First-principles data

orthorhombic SnB4S7 in Pmn21, no. 31 was studied in r²SCAN, where its ε_inf equals 7.07, its ε_ion equals 5.66, its refractive index n equals 2.66, its birefringence Δn equals 0.177, its electronic zero-frequency reflectivity R(0) equals 0.206 and its electronic polarizability equals 31.3 Å³ per formula unit.
Within r²SCAN, orthorhombic Gd2IrO6 in P212121, no. 19 is found to have a per-axis rms displacement of Gd atoms from equilibrium at 298 K of 0.070 Å, a per-axis rms displacement of Ir atoms from equilibrium at 298 K of 0.059 Å and a per-axis rms displacement of O atoms from equilibrium at 298 K of 0.087 Å.
Within r²SCAN+rVV10, rock-salt TlBr in Fm-3m, no. 225 is found to have an average vibrational frequency of the thallium atoms of 41 1/cm and an average vibrational frequency of the bromine atoms of 70 1/cm.
Within HSE06+SOC, tetragonal Tl2HgGeTe4 in I-42m, no. 121 is found to have an intrinsic σ/τ at 300 K of 0.0038 ×10¹⁸ per Ω m s, an intrinsic σ/τ at 600 K of 0.23 ×10¹⁸ per Ω m s and an intrinsic σ/τ at 900 K of 1.1 ×10¹⁸ per Ω m s.
monoclinic Ag3PO4 in C2/c, no. 15 was studied in HSE06+SOC, where its intrinsic σ/τ at 900 K equals 0.00014 ×10¹⁸ per Ω m s.
Pr2O2Se in P-3m1 (at 300 K) was studied in r²SCAN, where its lattice contribution to the thermal conductivity along a within one grain of size 100 nm equals 9.2 W/(m K), its κL along b in a single 100 nm grain equals 9.2 W/(m K) and its lattice thermal conductivity along the c axis within a single 100 nm grain equals 5.9 W/(m K).
Within r²SCAN+SOC, mobile holes (h⁺) in tetradymite-type Bi2TeSe2 (remark: The undoped crystal's own electrons and holes change the coefficient by 10 μV/K or more up to 10¹⁹ per cm³ at 300 K, up to 10²⁰ at 600 K and up to 10²⁰ at 900 K, and the second set's often at heavier doping and lower temperature too. Those values, of which some even have their sign reversed, hang on the gap, and on giving electrons and holes the same relaxation time. r2SCAN usually makes a gap too narrow. HSE06 gives these bands a gap of 0.19 eV) is found to have a S (300 K, doping 1e+18 cm⁻³) of 75 μV K⁻¹, a S (300 K, doping 1e+19 cm⁻³) of 302 μV K⁻¹, a S (300 K, doping 1e+20 cm⁻³) of 148 μV K⁻¹ and a S (300 K, doping 1e+21 cm⁻³) of 53 μV K⁻¹.
monoclinic Rb2SnSbH in P21/m, no. 11 (300 K) was studied in r²SCAN+rVV10, where its frequency below which phonons contribute 50% of κL in 100 nm grains equals 34 1/cm and its frequency below which phonons contribute 90% of κL in 100 nm grains equals 68 1/cm.